First-principles data

## Y$_{3}$AgZn$_{2}$ (P4/mmm, No. 123), (110) surface, thickness t = 7.5 Å
r2SCAN+D3(BJ) results
D(E) averaged from about 0.2 eV below to about 0.2 eV above E$_{F}$: 0.940 states/eV per atom

## CaCuIn (P$\bar{6}$2m, No. 189), (10$\bar{1}$0) surface, thickness t = 19.1 Å
r²SCAN results
remark: doubtful
D(E) averaged from about 0.2 eV below to about 0.2 eV above E$_{F}$: 0.513 states/eV per atom

## Rh$_{2}$Pt$_{5}$ (C2/m, No. 12), (001) surface, thickness t = 6.1 Å
PBEsol results
D(E) averaged from about 0.2 eV below to about 0.2 eV above E$_{F}$: 1.837 states/eV per atom

## MnFe$_{3}$Co (Imm2, No. 44), (010) surface, thickness t = 5.2 Å
HSE06 results
D(E) averaged from about 0.2 eV below to about 0.2 eV above E$_{F}$: 0.268 states/eV per atom
spin polarisation near the Fermi level: -0.46 %

## MgSc$_{3}$Fe$_{2}$ (P4/mmm, No. 123), (101) surface, thickness t = 11.9 Å
HSE06 results
D(E) averaged from about 0.2 eV below to about 0.2 eV above E$_{F}$: 0.429 states/eV per atom
spin polarisation near the Fermi level: 10.75 %
maximum local spin moment: 3.145 μ_B

## BaMg$_{2}$AuZn (I4mm, No. 107), (100) surface, thickness t = 4.5 Å
MS1 results
D(E) averaged from about 0.2 eV below to about 0.2 eV above E$_{F}$: 0.659 states/eV per atom

## YIr$_{3}$ (C2/m, No. 12), (100) surface, thickness t = 12.9 Å
PBEsol results
D(E) averaged from about 0.2 eV below to about 0.2 eV above E$_{F}$: 0.978 states/eV per atom

## Fe$_{4}$Pt$_{2}$Pd$_{3}$ (C2/m, No. 12), (001) surface, thickness t = 15.3 Å
PBEsol results
D(E) averaged from about 0.2 eV below to about 0.2 eV above E$_{F}$: 0.806 states/eV per atom
spin polarisation near the Fermi level: -53.95 %
maximum local spin moment: 3.135 μ_B

## D019 WIr$_{3}$, (0001) surface, thickness t = 6.6 Å
BLYP results
D(E) averaged from about 0.2 eV below to about 0.2 eV above E$_{F}$: 0.803 states/eV per atom

## YSc$_{2}$PtGa$_{3}$Ge$_{2}$ (Amm2, No. 38), (010) surface, thickness t = 11.9 Å
r²SCAN results
D(E) averaged from about 0.2 eV below to about 0.2 eV above E$_{F}$: 0.198 states/eV per atom

## Ca$_{6}$GaAl (I4/mmm, No. 139), (100) surface, thickness t = 5.2 Å
HISS results
remark: doubtful
D(E) averaged from about 0.2 eV below to about 0.2 eV above E$_{F}$: 0.631 states/eV per atom

## MnRu2As (Fm-3m), (110) surface, 4.2 Å film
LDA results
D(E) averaged from about 0.2 eV below to about 0.2 eV above E$_{F}$: 1.204 states/eV per atom
spin polarisation near the Fermi level: 47.75 %
maximum local spin moment: 3.115 μ_B

## TiRu5Si4 (P4/mmm), (110) surface, 4.2 Å film
r²SCAN results
D(E) averaged from about 0.2 eV below to about 0.2 eV above E$_{F}$: 0.739 states/eV per atom

## BaIn$_{4}$Ge$_{2}$ (P4$_{2}$/mnm, No. 136), (001) surface, thickness t = 11.2 Å
r²SCAN results
D(E) averaged from about 0.2 eV below to about 0.2 eV above E$_{F}$: 0.454 states/eV per atom

## TaMo$_{8}$ (I4/mmm, No. 139), (110) surface, thickness t = 20.0 Å
PBEsol results
D(E) averaged from about 0.2 eV below to about 0.2 eV above E$_{F}$: 0.671 states/eV per atom

## HfTa2Nb2, (0001) film, about 10 Å thick (on the ordered crystal's own axes), with Mo for the outermost Ta
rev-vdW-DF2 results
D(E) averaged from about 0.2 eV below to about 0.2 eV above E$_{F}$: 1.186 states/eV per atom

## CrRh3 (I4/mmm), (100) surface, 5.6 Å film
r²SCAN results
remark: doubtful
D(E) averaged from about 0.2 eV below to about 0.2 eV above E$_{F}$: 1.132 states/eV per atom
spin polarisation near the Fermi level: 32.58 %
maximum local spin moment: 3.468 μ_B

## Cu$_{8}$P (I4/mmm, No. 139), (100) surface, thickness t = 3.8 Å
r2SCAN+D3(BJ) results
D(E) averaged from about 0.2 eV below to about 0.2 eV above E$_{F}$: 0.420 states/eV per atom

## Fe$_{4}$Ni, slab cut parallel to the (10$\bar{1}$1) plane, film thickness ~8 Å, {733}-oriented with respect to the parent cubic axes
GAM results
D(E) averaged from about 0.2 eV below to about 0.2 eV above E$_{F}$: 1.005 states/eV per atom
spin polarisation near the Fermi level: -70.79 %
maximum local spin moment: 2.988 μ_B

## PdCu4 (C2/m), (010) surface, 3.7 Å film
PBEsol results
D(E) averaged from about 0.2 eV below to about 0.2 eV above E$_{F}$: 0.352 states/eV per atom

## Ti$_{2}$Ni$_{2}$Al (P4/mbm, No. 127)
r²SCAN results
D(E) averaged from about 0.2 eV below to about 0.2 eV above E$_{F}$: 0.563 states/eV per atom

## SrAg$_{2}$GaGe (I4mm, No. 107), (100) surface, thickness t = 9.0 Å
PBEsol results
D(E) averaged from about 0.2 eV below to about 0.2 eV above E$_{F}$: 0.391 states/eV per atom

## CuAl$_{2}$Se$_{4}$ (I$\bar{4}$2m, No. 121), (101) surface, thickness t = 4.8 Å
r2SCAN+SOC results
D(E) averaged from about 0.2 eV below to about 0.2 eV above E$_{F}$: 1.021 states/eV per atom

## Pd3Se (Cmcm), (100) surface, 3.8 Å film
HISS results
D(E) averaged from about 0.2 eV below to about 0.2 eV above E$_{F}$: 0.336 states/eV per atom